Computed values

Q: What does HSE06 give for Hf2NbVO8F2 in Cm?
A: The computed band gap is 4.7 eV.

Q: What does PBEsol give for Fe4Co3PtB4 in Amm2 (remark: doubtful: two programs disagree under PBEsol)?
A: The reflectance at 589 nm is 56.21 %, the extinction coefficient at 589 nm is 3.407 and the extinction coefficient at 193 nm is 1.969.

Q: What does PET-OMat-S (machine-learned potential) give for K3BiAs6Se12 in P-3?
A: The energy of formation is -0.4 eV/atom.

Q: What does AM05 give for BaSrScRuO6 in F-43m (remark: not the ground state)?
A: The net moment is 0.2 μB/atom.

Q: What does PET-MAD-S 1.6 (machine-learned potential) give for Pb2AsP in Amm2?
A: The volume is 26 Å³/atom.

Task: estimate the vdW-DF-cx result for MnIr4Ge6 in I-42m (remark: not the ground state).
Answer: density of states within about 0.4 eV of the Fermi level 0.270 states/eV per atom, spin polarisation near the Fermi level -23.98 % and largest spin moment on one atom 4.112 μB

Task: estimate the rev-vdW-DF2 result for AlBN2 in P-6m2.
Answer: volume 12 Å³/atom

Q: What does HISS give for Ti2Co5NiAl4 in I4/mmm (under uniaxial strain of +1.5% in the [001] direction, other dimensions fixed) (remark: doubtful: the cells may differ in a second way, such as a distortion that only some of them made, so their differences needn't come from the stated change)?
A: The density of states within about 0.4 eV of the Fermi level is 0.355 states/eV per atom, the energy relative to the unstrained cell is -6.972 meV/atom and the uniaxial stress, positive in tension is -1.618 GPa.

Task: estimate the LAK result for Ru2AgNiAl4 in P4mm.
Answer: density of states within about 0.2 eV of the Fermi level 0.416 states/eV per atom

Q: What does PBEsol give for TiAl7 in Fm-3m ((001) plane strained biaxially by +1%)?
A: The volume is 16 Å³/atom.

Q: What does MS2 give for MoTlO4 in Cmmm (remark: doubtful: it includes the strain energy of another functional's geometry)?
A: The energy of formation is -1.4 eV/atom.

Task: estimate the r2SCAN+rVV10 result for WOCl3 in C2/m (remark: doubtful: the average over energy may be far from the value at the Fermi level itself, and can even change the other way).
Answer: density of states within about 0.2 eV of the Fermi level 0.914 states/eV per atom

Task: estimate the optB86b-vdW result for Ru2NiGeSi2 in P4/mmm (remark: without LO-TO splitting).
Answer: top optical phonon 394 cm-1

Q: What does PBEsol give for Y2CoPt in P4/mmm (remark: without LO-TO splitting)?
A: The top optical phonon is 218 cm-1.

Task: estimate the rVV10 result for C6H6S6 in P21/c (+2.4% uniaxial strain along [010], other dimensions held).
Answer: computed smallest direct gap 2.147 eV

Task: estimate the r2SCAN result for Hf8Ni4As3P in Cm (-0.75% biaxial strain in the (001) plane).
Answer: longest distance from Ni to its first shell of neighbours 3.027 Å and strain normal to the (001) plane 0.661 %